{"formula": "zinc telluride", "case": "F_{Te} center", "xc": "DD-RSH-CAM", "remark": "this method missed its lab check", "maximum stable charge state, q_max [e]": 1, "minimum stable charge state [e]": -1}
{"formula": "tausonite (strontium titanate)", "case": "La_{Sr} center", "xc": "HSE06", "remark": "a further charge may be stable; this method missed its lab check", "maximum stable charge state, q_max [e]": 1, "minimum stable charge state [e]": 0.00}
{"formula": "o-hafnium oxide", "sg": "Pca21", "case": "Mg_{Hf} center", "xc": "DD-RSH-CAM", "remark": "a charge may not be stable", "maximum stable charge state, q_max [e]": 2, "minimum stable charge state [e]": -2}
{"formula": "α-tin monoxide", "case": "As_{O} center", "xc": "HSE06", "remark": "a further charge may be stable; this method missed its lab check", "maximum stable charge state, q_max [e]": 0.00, "minimum stable charge state [e]": -1}
{"formula": "hexagonal cadmium sulfide", "case": "Fe_{i} center", "xc": "DD-RSH-CAM", "remark": "a lower state may be missing; a charge may not be stable; the guest may have taken a host atom's site; a further charge may be stable; this method missed its lab check", "maximum stable charge state, q_max [e]": 3}
{"formula": "α-aluminum fluoride", "sg": "R-3c", "case": "O_{F} center", "xc": "DD-RSH-CAM", "remark": "this method missed its lab check", "maximum stable charge state, q_max [e]": 1, "minimum stable charge state [e]": -1}
{"formula": "silicon", "case": "H_{Si} center", "xc": "HSE06", "remark": "this method missed its lab check", "maximum stable charge state, q_max [e]": 1}
{"formula": "GeAsSe", "sg": "Pnna", "case": "Al_{i} center", "xc": "HSE06", "remark": "a lower state may be missing; a further charge may be stable; this method missed its lab check", "maximum stable charge state, q_max [e]": 3, "minimum stable charge state [e]": -1}
{"formula": "α-quartz silica", "sg": "P3221", "case": "Ga_{Si} center", "xc": "HSE06", "remark": "a lower state may be missing; a further charge may be stable; not checked against measurements", "maximum stable charge state, q_max [e]": 1, "minimum stable charge state [e]": -1}
{"formula": "beta-gallium oxide", "sg": "C2/m", "case": "vanadium on the gallium site, 4i Wyckoff site, 6 O neighbours, mean distance 2.00 Å", "xc": "HSE06", "remark": "this method missed its lab check", "maximum stable charge state, q_max [e]": 2, "minimum stable charge state [e]": 0.00}
{"formula": "indium arsenide", "case": "Sb_{In} center", "xc": "r2SCAN+rVV10 with HSE06 band edges", "remark": "a further charge may be stable; this method missed its lab check", "maximum stable charge state, q_max [e]": 2, "minimum stable charge state [e]": 1}
{"formula": "wurtzite BeO", "sg": "P63mc", "case": "interstitial Li", "xc": "r2SCAN with HSE06 band edges", "remark": "a lower state may be missing; a further charge may be stable", "maximum stable charge state, q_max [e]": 1, "minimum stable charge state [e]": 0.00}
{"formula": "zinc-blende aluminum phosphide", "sg": "F-43m", "case": "Mg_{Al} center", "xc": "r2SCAN with HSE06 band edges", "remark": "a further charge may be stable; this method missed its lab check", "maximum stable charge state, q_max [e]": 0.00, "minimum stable charge state [e]": -1}
{"formula": "zinc-blende GeSi", "case": "K_{Si} center", "xc": "DD-RSH-CAM", "remark": "a further charge may be stable", "maximum stable charge state, q_max [e]": 1}
{"formula": "B-tantalum pentoxide", "case": "In_{Ta} center", "xc": "DD-RSH-CAM", "remark": "a further charge may be stable", "maximum stable charge state, q_max [e]": 0.00, "minimum stable charge state [e]": -2}
{"formula": "indium nitride", "case": "Co_{i} center", "xc": "r2SCAN with HSE06 band edges", "remark": "a lower state may be missing; a charge may not be stable; a further charge may be stable; this method missed its lab check", "maximum stable charge state, q_max [e]": 3}
{"formula": "4H-SiC", "sg": "P63mc", "case": "interstitial Mo", "xc": "DD-RSH-CAM", "remark": "a lower state may be missing; this method missed its lab check", "maximum stable charge state, q_max [e]": 3, "minimum stable charge state [e]": 0.00}
{"formula": "indium antimonide", "case": "F_{i} center", "xc": "HSE06", "remark": "a lower state may be missing; a charge may not be stable; a further charge may be stable; this method missed its lab check", "maximum stable charge state, q_max [e]": 1, "minimum stable charge state [e]": -1}
{"formula": "LiNbO3-type lithium tantalate", "case": "Si_{Ta} center", "xc": "DD-RSH-CAM", "remark": "this method missed its lab check", "maximum stable charge state, q_max [e]": 3, "minimum stable charge state [e]": -1}
{"formula": "bixbyite indium oxide", "sg": "Ia-3", "case": "Bi_{In} center, 24d Wyckoff site with 6 oxygen neighbors, average site–O distance 2.19 Å", "xc": "DD-RSH-CAM", "remark": "a further charge may be stable", "maximum stable charge state, q_max [e]": 2, "minimum stable charge state [e]": 0.00}
{"formula": "tungsten trioxide", "sg": "P21/c", "case": "Cu_{i} center", "xc": "DD-RSH-CAM", "remark": "a further charge may be stable; a lower state may be missing; this method missed its lab check", "maximum stable charge state, q_max [e]": 3, "minimum stable charge state [e]": 0.00}
{"formula": "wurtzite CdSe", "sg": "P63mc", "case": "P on Se's site", "xc": "r2SCAN+rVV10 with HSE06 band edges", "remark": "a further charge may be stable; this method missed its lab check", "maximum stable charge state, q_max [e]": 0.00, "minimum stable charge state [e]": -1}
{"formula": "GeSi3", "sg": "P-4m2", "case": "interstitial Ti, an ordered alloy", "xc": "HSE06", "remark": "a lower state may be missing; a charge may not be stable; a further charge may be stable; this method missed its lab check", "maximum stable charge state, q_max [e]": 2}
{"formula": "Al7InN8", "sg": "Cm", "case": "Ti_{Al} center, chemically ordered alloy, 4b site, 4 N neighbors, mean bond length 1.90 Å", "xc": "r2SCAN with HSE06 band edges", "remark": "this method missed its lab check", "maximum stable charge state, q_max [e]": 1, "minimum stable charge state [e]": 0.00}